DFT results

(010) GaAsSe3 surface in Cmc21, #36
functional: r²SCAN+rVV10
γ_surf: 0.15 J/m²

(010) NiFe4 surface in Fmmm, #69
functional: r2SCAN
γ_surf: 2.40 J/m²

(103) In7Pt2Nd surface in I4/mmm, #139
functional: r²SCAN+rVV10
γ_surf: 1.16 J/m²

(001) GaIr2SrSi surface in I4mm, #107
functional: r2SCAN
γ_surf: 1.05 J/m²

(001) SnMgGd surface in I4/mmm, #139
functional: r2SCAN
γ_surf: 0.77 J/m²

(223) Mo2Nb6Hf surface in C2/m, #12
functional: r2SCAN
γ_surf: 2.60 J/m²

(011) Pb2RbF5 surface in Immm, #71
functional: r²SCAN+rVV10
γ_surf: 0.35 J/m²

(001) Zn9Ni2Ba surface in I41/amd, #141, NM calculation
functional: r2SCAN
γ_surf: 1.08 J/m²

(0001) RhLa2Si3 surface in P6/mmm, #191
functional: r2SCAN
γ_surf: 1.55 J/m²

Cr3GeC in Cmcm, (130) surface
functional: r2SCAN
γ_surf: 1.51 J/m²

(0001) Ba2NaN surface in R3m, #160
functional: r2SCAN
γ_surf: 0.25 J/m²

(100) cubic zinc hexafluorozirconate surface
functional: r2SCAN
γ_surf: 0.35 J/m²